Simulation summary

crystal & case & theory & remark & lg(k$_{fwd}$/s⁻¹) at 200 °C & lg(k$_{fwd}$/s⁻¹) at 300 °C & lg(k$_{fwd}$/s⁻¹) at 400 °C & log10 of the probability of reaction per impinging gas molecule at 300 °C, provided the layer does not block it \\
\hline
the reaction SiHCl3* → SiHCl2* + Cl* on Ni-terminated δ-Ni2Si(100) (axes b < a < c) precovered with 5.7 Cl per nm² & 1.05 nm² cell & harmonic transition-state theory on r²SCAN+rVV10//rev-vdW-DF2 & the same calculation in rev-vdW-DF2 missed its lab check on clean surfaces' barriers; the barrier may be too high, as the path starts above the reactants' lowest state & 2.6 & 4.2 & 5.4 & -2.3 \\